[harmonic transition-state theory on RPBE//rev-vdW-DF2] IrH(PF3)4(ads) → Ir(PF3)4(ads) + H(ads) on Ir(111) at an O precoverage of 5.0 nm⁻², simulation cell of 1.61 nm² in the surface plane (remark: the saddle is mainly another motion than the bond's breaking; the reactant is unbound in this method, so this means little): log₁₀ of the forward rate constant kf (s⁻¹) at 200 °C = -11.6, log₁₀ of the forward rate constant kf (s⁻¹) at 300 °C = -7.6, log₁₀ of the forward rate constant kf (s⁻¹) at 400 °C = -4.8
[harmonic transition-state theory on r²SCAN+rVV10//rev-vdW-DF2] the reaction MoCp2* + O* → Mo(Cp)* + cyclo[CH(O)CHCHCHCH]* on Mo(321) (remark: the same calculation in rev-vdW-DF2 missed its lab check on barriers; an adsorbate's ring lies on the surface, and has nearly left its metal; the barrier may be far too high, as the path may not begin at the reactant's lowest pose; only an estimate, as no saddle converged): log₁₀(k1/s⁻¹), forward step, per site with θ = 1 for each adsorbed reactant, T = 200 °C = -18.9, log₁₀(k1/s⁻¹), forward step, per site with θ = 1 for each adsorbed reactant, T = 300 °C = -13.2, log₁₀(k1/s⁻¹), forward step, per site with θ = 1 for each adsorbed reactant, T = 400 °C = -9.1
[harmonic transition-state theory on rev-vdW-DF2] dissociation of adsorbed RhCl(CO)2 to adsorbed RhCl(CO) and CO on the Rh(211) surface with CH3 preadsorbed at a coverage of 7.5 nm⁻², simulation cell of 1.07 nm² in the surface plane (remark: this method missed its lab check on clean surfaces' barriers; the layer rearranges into a higher form than its reference, and a lower one may exist; may be too fast, as any rise to the separated fragments isn't counted): log₁₀ of the forward rate constant kf (s⁻¹) at 200 °C = 8.5, log₁₀ of the forward rate constant kf (s⁻¹) at 300 °C = 9.3, log₁₀ of the forward rate constant kf (s⁻¹) at 400 °C = 9.9, log10(sr) at 300 °C, with sr the reactive sticking coefficient without blocking by the layer = 0.0
[harmonic transition-state theory on rev-vdW-DF2] reaction Ru(PhEt)(chd)* → Ru(cyclo[C(CH2CH2)CHCHCHCHCH])(chd)* + H* on Ru(10-15) precovered with 5.9 CO per nm², 1.69 nm² cell, PhEt: ethylbenzene, chd: 1,3-cyclohexadiene (remark: this method missed its lab check on clean surfaces' barriers; a bond is so stretched that an adsorbate may be little more than its pieces; an adsorbate's ring lies on the surface, and has nearly left its metal; may be too fast, as any rise to the separated fragments isn't counted): log₁₀ of the forward rate constant kf (s⁻¹) at 200 °C = 5.3, log₁₀ of the forward rate constant kf (s⁻¹) at 300 °C = 6.6, log₁₀ of the forward rate constant kf (s⁻¹) at 400 °C = 7.5
[harmonic transition-state theory on r²SCAN+rVV10//rev-vdW-DF2] reaction CoCp(CO)2* → CoCp(CO)* + CO* on Si-terminated CoSi2(111) precovered with 2.7 N(CH3)2 per nm², simulation cell of 1.49 nm² in the surface plane (remark: the same calculation in rev-vdW-DF2 missed its lab check on clean surfaces' barriers; may be too fast, as any rise to the separated fragments isn't counted): log₁₀ of the forward rate constant kf (s⁻¹) at 200 °C = 9.7, log₁₀ of the forward rate constant kf (s⁻¹) at 300 °C = 10.3, log₁₀ of the forward rate constant kf (s⁻¹) at 400 °C = 10.7, log10(sr) at 300 °C, with sr the reactive sticking coefficient without blocking by the layer = 0.0
[harmonic transition-state theory on rev-vdW-DF2] the reaction SiCl2F* → SiClF* + Cl* on Mo/Si-terminated tetragonal MoSi2(110) (remark: this method missed its lab check on barriers): log₁₀ of the forward rate constant kf (s⁻¹) at 200 °C = 12.5, log₁₀ of the forward rate constant kf (s⁻¹) at 300 °C = 12.6, log₁₀ of the forward rate constant kf (s⁻¹) at 400 °C = 12.7, log10 of the site-normalized backward rate constant in s⁻¹ at unit coverages, 300 °C = 11.5
[harmonic transition-state theory on r²SCAN+rVV10//rev-vdW-DF2] surface reaction Si2H6* → SiH3SiH2* + H* on NiSi (111), Ni/Si-terminated, carrying 1.9 EtCp per nm² beforehand, simulation cell of 1.54 nm² in the surface plane (remark: the same calculation in rev-vdW-DF2 missed its lab check on clean surfaces' barriers): log₁₀ of the forward rate constant kf (s⁻¹) at 200 °C = 12.7, log₁₀ of the forward rate constant kf (s⁻¹) at 300 °C = 12.4, log₁₀ of the forward rate constant kf (s⁻¹) at 400 °C = 12.2, log10 of the site-normalized backward rate constant in s⁻¹ at unit coverages, 300 °C = 0.6
[harmonic transition-state theory on optB88-vdW//rev-vdW-DF2] reaction Ru(tmm)(CO)2* → Ru(tmm)(CO)* + CO* on Al/Ru-terminated RuAl(110), tmm: trimethylenemethane (remark: the same calculation in rev-vdW-DF2 missed its lab check on barriers): log₁₀ of the forward rate constant kf (s⁻¹) at 200 °C = 10.6, log₁₀ of the forward rate constant kf (s⁻¹) at 300 °C = 11.0, log₁₀ of the forward rate constant kf (s⁻¹) at 400 °C = 11.3, log10 of the site-normalized backward rate constant in s⁻¹ at unit coverages, 300 °C = 6.5